DFT results

When the fourth intermediate in the aqueous cleavage of the Si-N bond of Si(NH2)2(OH)-NHSiH3 (a cluster model of silicon nitride) by F⁻ with NH4⁺ (3 further explicit waters, etchant at 1 mol/L, its parts already together, associative path; at this point: adduct) is calculated with B3LYP-D4/C-PCM, the Si–N distance to the leaving group is 1.978 Å, the internuclear separation R(Si–F) of the new bond is 1.664 Å and the new bond–leaving group bond angle is 86 degrees.
When the etch step (*Ge)(*GeH)2GeH + H2O(g) → (*Ge)(*GeH)GeH(OH) + *GeH2 (H2O breaking the Ge-Ge chain bond) on Ge(110), with one H on each top Ge atom (1.36 nm² cell) is calculated with rev-vdW-DF2//r2SCAN+rVV10 (remark: r2SCAN+rVV10 missed its lab check on barriers), the activation energy E_a with respect to the adsorbed reactant state is 1.76 eV, the TS energy relative to isolated reactants is 1.63 eV, the activation energy of the reverse reaction is 0.66 eV and the overall reaction barrier, taken as the greatest climb from any state to one after it is 1.76 eV.
We ran PBE0-D3(BJ)/SMD//B3LYP-D4 on the conversion of NH3 and Ge(OH)3(OSiH3) to SiH3(OH) and Ge(OH)3(NH2) in an aqueous medium (undissociated solutes at 1 mol L⁻¹ in pure water, no explicit solvent molecules) (remark: checked against only a few measurements) and found that its ΔG of reaction (25 °C) is 21.3 kJ mol⁻¹.
We ran HSE06-D3(BJ) on r2SCAN+rVV10 geometries on an antiparallel bilayer of Bi2Se3 on InSe in AbbA CbAcB stacking (stacking listed bottom to top, anions in uppercase, layers strained to a common in-plane lattice constant) (remark: not checked against measurements; rough at this method's coarser settings) and found that its electrostatic potential jump from the vacuum below to the vacuum above is 11.2 mV.